First-principles data

MgMoRu2 in P4/mmm
functional: optB88-vdW
remark: doubtful: it includes the strain energy of another functional's geometry
heat of formation: -0.08 eV/atom

H4SnNI3 in #146
functional: r2SCAN
electron effective mass: 0.53 m_e

MgCdZn5O7 in R3m
functional: PBEsol
cell volume per atom: 12.3 Å³/atom

SrSnSO6 in P312
functional: SevenNet-l3i5+D3(BJ) (machine-learned potential)
elastic stiffness constant C44: 42.15 GPa
ν_VRH: 0.309
polycrystalline longitudinal sound velocity: 6.013 km s⁻¹
isotropic aggregate VS: 3.163 km s⁻¹
θD from the mean sound velocity: 447.6 K

AlInTe2 in #23
functional: PET-OMat-S (machine-learned potential)
remark: doubtful: the cell and its end members may not have kept one structure
formation energy referenced to the I4/mcm phases of InTe and AlTe: 10.80 meV per atom

YScAg4 in #12
functional: HSE06
heat of formation: -0.32 eV/atom

Sc2AsPO6 in #160
functional: PBEsol
remark: without LO-TO splitting
ω_max(Γ): 830 cm^-1

Ba2Fe2OS2F2 in #139
functional: r²SCAN+SOC
net magnetic moment μ: 0.89 μ_B/atom

NbW3 in #71
functional: HSE06
remark: doubtful
average Fermi velocity: 9.170 10⁵ m/s

Sr2Au3Ge in #166, (0001)-plane biaxial strain: +0.75%
functional: r2SCAN
frequency of the lowest Γ-point optical mode (negative values denote imaginary frequencies): 33.43 cm^-1

SrMgPtGe2 in #119
functional: r2SCAN
frequency of the lowest Γ-point optical mode (negative values denote imaginary frequencies): 72.60 cm^-1

Co4AgRuAl4 in #10
functional: HSE06
calculated electronic band gap: 0.00 eV

Ga2O3 in Pbcn, +1% biaxial strain in the (100) plane
functional: DD-r²SCANH
calculated electronic band gap: 5.28 eV
experiment: unstrained Ga2O3 (β, monoclinic): band gap = 4.6 eV (direct, approximate)

CdAlGaSe3Te in #1, (100)-plane biaxial strain: -1.5%
functional: HSE06
calculated electronic band gap: 2.54 eV

Zn5S2Se2Te in #160, (10-10)-plane biaxial strain: +3%
functional: HSE06
calculated min. direct gap: 0.812 eV
strain energy: 14.41 meV per atom
average in-plane stress (σxx + σyy)/2 (tensile > 0): 3.257 GPa

NaAlPo2 in #140
functional: SCAN+rVV10
heat of formation: -0.46 eV/atom

LaIn2BiTe4 in #10, (001)-plane biaxial strain: +2.4%
functional: LDA
remark: without LO-TO splitting
ω_max(Γ): 133 cm^-1

A15 Ti3Pt, (111)-plane biaxial strain: +2%
functional: HSE06
calculated electronic band gap: 0.00 eV
experiment: unstrained Ti3Pt (A15, Pm-3n): band gap = 0 eV (a metal, no gap)

K2AgLiTeSe in I212121
functional: PET-MAD-S 1.6 (machine-learned potential)
remark: without LO-TO splitting
ω_max(Γ): 287 cm^-1

KTlCu4Nb2S8 in #6
functional: r²SCANh
calculated electronic band gap: 2.49 eV

Ba3PtN in #221
functional: HSE06
remark: doubtful: it includes the strain energy of another functional's geometry
heat of formation: -0.39 eV/atom

YSc2AlN4 in #160
functional: PET-OMAD-S (machine-learned potential)
Hill shear modulus: 126.8 GPa
isotropic Young's modulus in the Voigt–Reuss–Hill (VRH) scheme: 312.7 GPa
elastic stiffness constant C11: 374.2 GPa
elastic stiffness constant C12: 120.4 GPa
elastic stiffness constant C13: 89.75 GPa
elastic stiffness constant C33: 411.7 GPa

HfTi3Mo2Pt2 in #107, (110)-plane biaxial strain: +1.2%
functional: PET-OMat-S (machine-learned potential)
frequency of the lowest Γ-point optical mode (negative values denote imaginary frequencies): 65.28 cm^-1

NaAg2InCl6 in #146, (0001)-plane biaxial strain: -4.5%
functional: WC
strain energy: 13.00 meV per atom
average in-plane stress (σxx + σyy)/2 (tensile > 0): -1.741 GPa

SrAuSb in P-6m2
functional: AM05
average DOS within approximately ±0.2 eV of the Fermi level: 0.278 states/eV per atom
average Fermi velocity: 4.281 10⁵ m/s
Hill shear modulus: 27.77 GPa
isotropic Young's modulus in the Voigt–Reuss–Hill (VRH) scheme: 71.22 GPa
elastic stiffness constant C11: 128.2 GPa
elastic stiffness constant C12: 64.72 GPa

Sc6Sn2N in #164
functional: r²SCAN+rVV10
average DOS within approximately ±0.2 eV of the Fermi level: 1.196 states/eV per atom

Sc4InYN6 in #12
functional: HSE06
calculated electronic band gap: 1.84 eV

CdHgSeTe in #6, +1.6% uniaxial deformation along [001]
functional: N12
cell volume per atom: 32.1 Å³/atom

Ta3Nb2Rh in P4/mmm
functional: SevenNet-l3i5 (machine-learned potential)
frequency of the lowest Γ-point optical mode (negative values denote imaginary frequencies): 65.85 cm^-1

L12 TiCo3 in Pm-3m, +1.5% biaxial strain in the (001) plane, other dimensions held
functional: MACE-MPA-0 (machine-learned potential)
frequency of the lowest Γ-point optical mode (negative values denote imaginary frequencies): 145.3 cm^-1

PtPd5GeSi2 in Amm2
functional: HSE06
heat of formation: -0.81 eV/atom

Ti2TaGe in #225
functional: HSE06
average DOS within approximately ±0.2 eV of the Fermi level: 0.588 states/eV per atom
average Fermi velocity: 4.240 10⁵ m/s